In experiments on ThS2 (Pnma), the formation enthalpy is -626 kJ/mol, or -2.163 eV/atom (298.15 K). We ran r²SCAN+rVV10 on PbCl2-type ThS$_{2}$ and found that its formation energy is -2.33 eV atom⁻¹.
When LaBr$_{2}$ in No. 139 is calculated with r²SCAN+rVV10, the formation energy is -2.06 eV atom⁻¹.
We ran DFT (r2SCAN) on KTa$_{4}$O$_{8}$F$_{5}$ in No. 20 and found that its formation energy is -3.17 eV atom⁻¹.
We ran DFT (r2SCAN) on antiperovskite Sc$_{3}$InC in No. 221 and found that its formation energy is -0.80 eV atom⁻¹.